Calculated properties

Q: What does r2SCAN give for the Cd3HgS2Se2(11-20) surface (R3m, No. 160) (10.5 Å thin film)?
A: The ionization energy is 5.95 eV.

Q: What does r2SCAN give for FeNi7 (P4/mmm, No. 123)?
A: The density of states within about 0.4 eV of the Fermi level is 0.943 states/eV per atom, the spin polarisation near the Fermi level is -69.91 % and the largest spin moment on one atom is 3.158 μB.

Q: What does PBEsol give for neutral interstitial Te in Sc2Te3 (C2/m, No. 12) (30 atoms per supercell)?
A: The density of states within about 0.4 eV of the Fermi level is 0.168 states/eV per atom.

Q: What does SOGGA give for YGaN2 (P3_121, No. 152)?
A: The volume is 13.5 Å³/atom.